Computed values

hybrid DFT (HSE06) predicts that Sm3SbO7 [Cmcm] (remark: 4f levels left out) has a theoretical E_gap of 4.55 eV.
hybrid DFT (HSE06) gives Cs3Pb2SnCl9 (cesium lead tin chloride) [P-3m1, No. 164] a theoretical E_gap of 2.09 eV.
DFT (r2SCAN) gives La2ScCo9 intermetallic [R-3m, No. 166] a theoretical E_gap of 0.00 eV.
hybrid DFT (HSE06) gives triclinic nickel metavanadate a theoretical E_gap of 3.26 eV.
r2SCAN+rVV10 gives BaAgI3 (barium silver iodide) [C2/m, No. 12] a theoretical E_gap of 3.23 eV.
hybrid DFT (HSE06) predicts that NaPaI4 (sodium protactinium iodide) [C2/m, No. 12] has a theoretical E_gap of 0.98 eV.
hybrid DFT (HSE06) predicts that Ra2PrNbO6 (radium praseodymium niobium oxide) [C2/m, No. 12] (remark: 4f levels left out) has a theoretical E_gap of 4.42 eV.
hybrid DFT (HSE06) predicts that CsNa3Hg4F12 (cesium sodium mercury fluoride) [Im-3, No. 204] has a theoretical E_gap of 2.93 eV.
hybrid DFT (HSE06) predicts that Na2UCl6 [P42/mnm] has a theoretical E_gap of 3.15 eV.
hybrid DFT (HSE06) predicts that GeP2S6 [R3, No. 146] has a theoretical E_gap of 1.79 eV.
DFT (r2SCAN) predicts that Sc6PSe5 [C2/m, No. 12] has a theoretical E_gap of 0.00 eV.
hybrid DFT (HSE06) gives Ba3ZnPu2O9 [P-3m1] a theoretical E_gap of 2.93 eV.